Computed values

[r²SCAN] Al2As4GeZn (130) (Cmc21): γ_surf = 0.71 J/m^2
[r2SCAN+rVV10] Hg3K4MoS8 (P2): magnetic moment per atom = 0.00 Bohr magnetons per atom
[r²SCAN] Co2ScSi2Ti (100) (P21/m): vacuum work function = 3.57 eV
[r2SCAN+rVV10] Ba9La2S12 (C2/m): magnetic moment per atom = 0.00 Bohr magnetons per atom
[r²SCAN] Ga2Hf2Ru5 (P3m1) (remark: the magnetic order is undecided): maximum on-site magnetic moment = 0.58 μB, saturation magnetization = 0.00 T, magnitude of the spin polarization at the Fermi level = 0.00 %, ferromagnetic stabilization energy relative to the lowest competing magnetic order = -1 meV per magnetic atom
[r²SCAN] C2Ga2Mg2Ti3 (P-3m1): enthalpy of formation = -0.62 eV atom⁻¹
[r²SCAN] C3PtTa4 (P63/mmc): enthalpy of formation = -0.69 eV atom⁻¹
[r²SCAN] GaInK2S3Se (C2/c): calculated density = 3.30 g/cm³, energy relative to competing phases = 17 meV/atom, cohesive energy of the solid = 3.47 eV atom⁻¹
[r²SCAN] CN5Nb3Zr3 (P4mm): magnetic moment per atom = 0.00 Bohr magnetons per atom
[r2SCAN+rVV10] CsAg4Sb2 (R-3m): magnetic moment per atom = 0.00 Bohr magnetons per atom
[r²SCAN] AlLa4N3 (P4mm): enthalpy of formation = -1.25 eV atom⁻¹
[r2SCAN+rVV10] KIn3As2Se2 (I-4m2), elements: metals: formation energy of the most stable exchange antisite pair = 2.93 eV